Simulation summary

formula & space group & system & method & remark & relative lowering of the 300 K lattice thermal conductivity [%] & excess thermal resistivity at 300 K [m K/kW] \\
\hline
4H-SiC & - & B atom occupying a C lattice site, 4H polytype, quasicubic carbon site, -1 charge state, defect density 1 × 10²⁰ cm⁻³, without phonon-electron scattering, orientational average & PBEsol (partly with r2SCAN force constants) + T-matrix and Boltzmann transport & the same calculation in r2SCAN missed its lab check on dopants that give free carriers; the defect's scattering is probably a little low; the change in the bonds probably reaches beyond the atoms calculated & 8.7 & 0.23 \\
diamond cubic Si & #227 & substitutional Sc dopant, charge state +1, off-center Sc, free-carrier scattering neglected, defect concentration 1×10²⁰ cm⁻³ & r2SCAN + T-matrix and Boltzmann transport & this method missed its lab check on dopants that give free carriers; rough, as its electronic state depends on the k-points; rough, as an atom is too loosely held to be harmonic; sensitive to a small gap between the defect's levels & 67 & 12 \\
zinc-blende GaAs & #216 & arsenic monovacancy (V_As), 1×10²⁰ cm⁻³ of defects in the +1 charge state, neglecting phonon-carrier scattering & PBEsol (partly with r2SCAN force constants) + T-matrix and Boltzmann transport & the same calculation in r2SCAN missed its lab check on dopants that give free carriers; the defect's scattering is probably a little low; a lower structure may have been missed; this charge state may not be the stable one & 63 & 47 \\
C & Fd-3m & V on C's site, charge -1, 2 unpaired electrons, no free-carrier scattering, 1e20 defects/cm³ & r2SCAN + T-matrix and Boltzmann transport & this method missed its lab check on dopants that give free carriers; leaves out scattering by the defect's spin or reorientation & 77 & 1.4 \\
bixbyite In$_{2}$O$_{3}$ & #206 & Mo atom occupying an In lattice site, In position of site symmetry C2, defect charge +3, defect density 1E20/cm³, electron-phonon scattering not included & HSE06 (partly with r2SCAN force constants) + T-matrix and Boltzmann transport & the same calculation in r2SCAN missed its lab check on dopants that give free carriers; the defect's scattering is probably a little low & 20 & 19 \\
w-AlN & - & Zn atom occupying an Al lattice site, -1 charge state, 1 × 10²⁰ defects per cm³, excluding scattering by free carriers, isotropic average & r2SCAN + T-matrix and Boltzmann transport & this method missed its lab check on dopants that give free carriers; the defect's scattering is probably a little low & 52 & 3.1 \\
wurtzite BeO & #186 & oxygen monovacancy (V_O), +2 charge state, 1 × 10²⁰ defects per cm³, excluding scattering by free carriers, isotropic average & PBEsol (partly with r2SCAN force constants) + T-matrix and Boltzmann transport & the same calculation in r2SCAN missed its lab check on dopants that give free carriers; the defect's scattering is probably a little low; a lower structure may have been missed; this charge state may not be the stable one & 55 & 3.3 \\
ZnInGaO$_{4}$ & #160 & B atom occupying a Ga lattice site, 1×10²⁰ cm⁻³ of off-center boron in the +2 charge state, ordered host model, no scattering by free electrons or holes, mean over crystal directions & PBEsol (partly with r2SCAN force constants) + T-matrix and Boltzmann transport & the same calculation in r2SCAN missed its lab check on dopants that give free carriers; the defect's scattering is probably a little low; the real, disordered material conducts heat much less well; probably a little high, from the phonon mesh & 32 & 20 \\
α-Al$_{2}$O$_{3}$ & #167 & Cu atom occupying an Al lattice site, defect conc. 1E20/cm³, zero charge, 2 unpaired e⁻, directional avg. & PBEsol (partly with r2SCAN force constants) + T-matrix and Boltzmann transport & the same calculation in r2SCAN missed its lab check; leaves out scattering by the defect's spin or reorientation & 13 & 3.9 \\
zinc-blende InP & #216 & Nb atom occupying an In lattice site, 1×10²⁰ cm⁻³ of defects in the +2 charge state, neglecting phonon-carrier scattering & r2SCAN + T-matrix and Boltzmann transport & this method missed its lab check on dopants that give free carriers; the defect's scattering is probably a little low & 61 & 25 \\
MgO & #225 & Al atom occupying a Mg lattice site, 1×10²⁰ cm⁻³ of defects in the +1 charge state, neglecting phonon-carrier scattering & r2SCAN + T-matrix and Boltzmann transport & this method missed its lab check on dopants that give free carriers; the defect's scattering is probably a little low & 7.2 & 1.4 \\
diamond-cubic Ge & - & interstitial Mg atom, 1×10²⁰ cm⁻³ of defects in the +2 charge state, neglecting phonon-carrier scattering & HSE06 (partly with r2SCAN force constants) + T-matrix and Boltzmann transport & the same calculation in r2SCAN missed its lab check on dopants that give free carriers & 20 & 3.8 \\
zinc-blende BP & F-43m & interstitial O, neutral, 1e20 defects/cm³ & HSE06 (partly with r2SCAN force constants) + T-matrix and Boltzmann transport & the same calculation in r2SCAN missed its lab check; from a small supercell, whose images affect the defect strongly & 54 & 2.2 \\
cubic AlP & - & Sb atom occupying an Al lattice site, 1×10²⁰ cm⁻³ of defects in the +2 charge state, neglecting phonon-carrier scattering & r2SCAN + T-matrix and Boltzmann transport & this method missed its lab check on dopants that give free carriers; the defect's scattering is probably a little low & 60 & 14 \\
wurtzite GaN & - & Cd atom occupying a Ga lattice site, -1 charge state, 1 × 10²⁰ defects per cm³, excluding scattering by free carriers, isotropic average & r2SCAN + T-matrix and Boltzmann transport & this method missed its lab check on dopants that give free carriers; the defect's scattering is probably a little low & 49 & 4.1 \\